DFT results

otherwise H-covered Si(110), band of the antisymmetric Si-H stretch of SiH3 bonded to Si (2 modes per cell) at the reacting site before the step Si2H5* → SiH* + SiH4(g) (at two bonded surface atoms (Si-Si2H5 and Si-H)), 1.3 nm² cell
functional: rev-vdW-DF2
remark: not checked against measurements
integrated IR absorption intensity per cell, polarised along the surface normal: 44 km/mol